Computed values

Within r2SCAN, Sc3Se (Pnma) (remark: the magnetic order is undecided) is found to have a maximum local magnetic moment of 0.10 μB, a magnetisation μ_0M of 0.00 T, a magnitude of the spin polarization at the Fermi level of 0.00 % and a FM stabilisation energy against the most favourable competing order of -3 meV per magnetic atom.
Within r2SCAN, Ti3IrO (No. 140) (remark: the magnetic order is undecided) is found to have a maximum local magnetic moment of 0.15 μB, a magnetisation μ_0M of 0.00 T, a magnitude of the spin polarization at the Fermi level of 0.00 % and a FM stabilisation energy against the most favourable competing order of 0.0 meV per magnetic atom.